MnCr2S4 (space group Fd-3m), neutral Cr vacancy, 28-atom cell by SCAN => total spin moment m$_s$ of the cell 4 μ_B, maximum site-projected spin moment 4.015 μ_B
tin (Sn), (110)-oriented slab, film thickness ~10 Å by DFT-PBEsol => WF 4.25 eV
GaAlO3 (space group R-3), (0001) surface, 17.9 Å film by WC (remark: doubtful: it includes the strain energy of another functional's geometry) => γ$_{surf}$ 1.17 J m⁻²
monoclinic ordered Ta$_{0.5}$Nb$_{0.5}$P (space group Pc, no. 7), Si-for-P substitution (site 2 of 2), Si doping level: 25% by DFT-PBEsol => lattice parameter a 4.724 Å, b-axis lattice constant 4.726 Å, lattice constant c 6.128 Å, avg. dopant–NN distance (6 neighbors) 2.550 Å, per-atom volume change ΔV/V$_0$ 1.655 %
CoNiSi4, (11-20) film, about 9 Å thick ({110} on the underlying cubic axes) by DFT-r2SCAN => WF 5.07 eV
trigonal hafnium oxide (HfO$_2$) (space group P$\bar{3}$m1, no. 164), neutral O monovacancy, O-rich case, periodic cell with 27 atoms by DFT-PBE (remark: doubtful: it includes the strain energy of another functional's geometry) => formation enthalpy 6.90 eV
monoclinic Al$_5$GaSb$_6$ (space group Cm, no. 8), (010)-oriented surface, thickness t = 13.2 Å by DFT-r2SCAN (remark: doubtful: it includes the strain energy of another functional's geometry) => γ$_{surf}$ 0.67 J m⁻²
MoCo$_2$B$_4$, (001)-oriented slab, film thickness ~12 Å by DFT-PBEsol => WF 5.14 eV